Computed values

W_1 on Cu(100) / r²SCAN+rVV10 (remark: functionals disagree on its spin) / minimum adatom–Cu distance at the TS of the lowest-barrier hop 2.41 Å / zTS − z_top(clean) for the lowest-barrier hop 1.89 Å / q_Bader(TS), lowest-barrier hop 0.23 e / abs(μ_spin) on the adatom (Hirshfeld, easiest-hop saddle) 3.87 μ_B